At the DFT-PBEsol level, YLiTi2O6 (space group Pmn21) shows a harmonic mean of the directional hole effective masses of 1.695 m0.

According to DFT-PBE, EuIn2Si2 (space group P4mm) has a total magnetic moment per atom of 1.37 μB per atom.